DFT results

* pristine Cu(111), ordered monolayer of the sulfonic acid C4H10O3S (R-SO3H → RSO3* + ½ H2, R = butyl), 5.21 molecules per square nanometre, with 2 in the computational cell: rev-vdW-DF2 (remark: this kind of calculation missed its lab check) monolayer thickness (top atom of the uncoated surface to top atom of the molecules, excluding H) 7.5 Å
* bare m-ZrO<sub>2</sub>(-111) surface, ordered monolayer of the carboxylic acid C7H6O2 (R-COOH → RCOO* + H*, R = phenyl, H* on a surface anion), 4.51 molecules per square nanometre, with 2 in the computational cell: rev-vdW-DF2 (remark: this kind of calculation missed its lab check) monolayer thickness (top atom of the uncoated surface to top atom of the molecules, excluding H) 5.9 Å
* Al<sub>2</sub>O<sub>3</sub>(0001) (α phase, clean surface), ordered monolayer of the phosphonic acid C8H19O3P (R-PO(OH)2 → RPO3H* + H*, R = octyl, H* on a surface anion), 2.56 molecules per square nanometre, with 1 in the computational cell: rev-vdW-DF2 (remark: this kind of calculation missed its lab check; protons moved, so the layer isn't quite the equation's product; includes a rearrangement of the surface) monolayer thickness (top atom of the uncoated surface to top atom of the molecules, excluding H) 8.8 Å
* bare monoclinic HfO2(001), ordered monolayer of the thiol C12H10S (R-SH → RS* + H*, R = biphenyl-4-yl, H* on a surface anion), 2.53 molecules per nm², 2 per cell: rev-vdW-DF2 (remark: this kind of calculation missed its lab check; includes a rearrangement of the surface) monolayer thickness (top atom of the uncoated surface to top atom of the molecules, excluding H) 6.2 Å
* bare rutile SnO2(110), ordered monolayer of the thiol C8H18S (R-SH → RS* + H*, R = octyl, H* on a surface anion), 2.33 molecules per square nanometre, with 1 in the computational cell: rev-vdW-DF2 (remark: this kind of calculation missed its lab check; sensitive to the slab's thickness) monolayer thickness (top atom of the uncoated surface to top atom of the molecules, excluding H) 5.5 Å
* pristine Pt(111), ordered monolayer of the thiol C4H10S (R-SH → RS* + ½ H2, R = butyl), 5 molecules per square nanometre, with 1 in the computational cell: rev-vdW-DF2 (remark: this kind of calculation missed its lab check) monolayer thickness (top atom of the uncoated surface to top atom of the molecules, excluding H) 6.4 Å
* α-quartz SiO2(0001) with 9.7 geminal silanols per nm², ordered monolayer of the aminosilane C14H16F17NSi (O-H* + R-SiMe2(NMe2) → O-SiMe2R* + HNMe2, R = 1H,1H,2H,2H-perfluorodecyl), 1.95 molecules per nm², 2 per cell: rev-vdW-DF2 (remark: this kind of calculation missed its lab check) monolayer thickness (top atom of the uncoated surface to top atom of the molecules, excluding H) 10.5 Å
* pristine Mo(110), ordered monolayer of the carboxylic acid C13H10O2 (R-COOH → RCOO* + ½ H2, R = biphenyl-4-yl), 4.77 molecules per square nanometre, with 2 in the computational cell: rev-vdW-DF2 (remark: this kind of calculation missed its lab check) monolayer thickness (top atom of the uncoated surface to top atom of the molecules, excluding H) 11.2 Å
* pristine W(110), ordered monolayer of the alcohol C4H10O (R-OH → RO* + ½ H2, R = butyl), 4.72 molecules per square nanometre, with 1 in the computational cell: rev-vdW-DF2 (remark: this kind of calculation missed its lab check) monolayer thickness (top atom of the uncoated surface to top atom of the molecules, excluding H) 5.7 Å
* pristine Rh(111), ordered monolayer of the thiol C18H38S (R-SH → RS* + ½ H2, R = octadecyl), 5.36 molecules per square nanometre, with 1 in the computational cell: rev-vdW-DF2 (remark: this kind of calculation missed its lab check) monolayer thickness (top atom of the uncoated surface to top atom of the molecules, excluding H) 24.9 Å
* pristine Ru(0001), ordered monolayer of the carboxylic acid C9H18O2 (R-COOH → RCOO* + ½ H2, R = octyl), 3.97 molecules per square nanometre, with 1 in the computational cell: rev-vdW-DF2 (remark: this kind of calculation missed its lab check) monolayer thickness (top atom of the uncoated surface to top atom of the molecules, excluding H) 9.7 Å
* bare Ag(111), ordered monolayer of the phosphonic acid C8H19O3P (R-PO(OH)2 → RPO3H* + ½ H2, R = octyl), 3.47 molecules per nm², 1 per cell: rev-vdW-DF2 (remark: this kind of calculation missed its lab check) monolayer thickness (top atom of the uncoated surface to top atom of the molecules, excluding H) 9.3 Å
* pristine Ir(111), ordered monolayer of the thiol C18H38S (R-SH → RS* + ½ H2, R = octadecyl), 3.93 molecules per square nanometre, with 1 in the computational cell: rev-vdW-DF2 (remark: this kind of calculation missed its lab check) monolayer thickness (top atom of the uncoated surface to top atom of the molecules, excluding H) 17.7 Å
* pristine TiN(100), ordered monolayer of the phosphonic acid C12H11O3P (R-PO(OH)2 → RPO3H* + ½ H2, R = biphenyl-4-yl), 4.48 molecules per square nanometre, with 2 in the computational cell: rev-vdW-DF2 (remark: this kind of calculation missed its lab check) monolayer thickness (top atom of the uncoated surface to top atom of the molecules, excluding H) 10.7 Å
* bare wurtzite ZnO(10-10), ordered monolayer of the phosphonic acid C18H39O3P (R-PO(OH)2 → RPO3H* + H*, R = octadecyl, H* on a surface anion), 3.98 molecules per nm², 2 per cell: rev-vdW-DF2 (remark: this kind of calculation missed its lab check; a proton has passed between the heads, so the equation gives their average form) monolayer thickness (top atom of the uncoated surface to top atom of the molecules, excluding H) 19.2 Å
* pristine Au(111), ordered monolayer of the thiol C11H24S (R-SH → RS* + ½ H2, R = undecyl), 4.58 molecules per square nanometre, with 1 in the computational cell: rev-vdW-DF2 (remark: this kind of calculation missed its lab check; without the metal adatoms that real thiolates bind; without the herringbone reconstruction) monolayer thickness (top atom of the uncoated surface to top atom of the molecules, excluding H) 13.1 Å